We ran r2SCAN ΔSCF on r2SCAN+rVV10 geometries on a surface Hf atom (bonded to 5 O and N, and to Cl of the adsorbate; 1.3 Å below the adsorbate-free surface's top heavy atom; one of 2 alike) beside intact adsorbed HfCl4 on aminated (001)-oriented monoclinic HfO₂ with surface densities of 3.8 nm⁻² for bridging NH₂ and 3.8 nm⁻² for bridging OH (adsorbed at an areal density of 0.95/nm²) (remark: its lab check passed, but had no case like this; the surface is metastable, as it has a lower form; its calibration, in a metal, may not carry over; less sure for a transition metal in a compound) and found that its Hf 4f7/2 core-level binding energy (CLBE, from the surface's pre-adsorption vacuum level, aligned to one measured peak) is 20.56 eV.